Computed values

When BaMgH3F [Cmcm] is calculated with r²SCAN, the average atomic basin volume of barium from Bader analysis is 25.1 Å3, the average atomic basin volume of magnesium from Bader analysis is 5.3 Å3, the average atomic basin volume of hydrogen from Bader analysis is 11.7 Å3 and the average atomic basin volume of fluorine from Bader analysis is 15.1 Å3.
When trigonal protactinium cobalt phosphide PaCoP [P-3m1, no. 164] is calculated with r²SCAN, the bare Drude plasma energy is 2.08 eV, the minimum unscreened plasma energy over polarizations is 1.85 eV, the lowest plasmon excitation energy is 17.31 eV, the solar absorptance αs (opaque) is 47 %, the light transmittance τv of a 10 nm layer is 20 % and the hyperbolic window width is 0.00 eV.
When tetragonal zirconium gallium germanide Zr4GaGe [I422, no. 97] is calculated with r²SCAN, the mean imaginary dielectric constant ε₂ due to interband transitions at wavelengths of 800 to 2500 nm is 31.
We ran r2SCAN with spin–orbit coupling on RaLu2F8 [C2/m] and found that its valence-band spin splitting Δv is 0.00 meV, its valence-band spin-splitting strength αv is 0.00 eV Å, its conduction-electron spin splitting is 0.00 meV and its conduction-band spin-splitting coefficient α is 0.00 eV Å.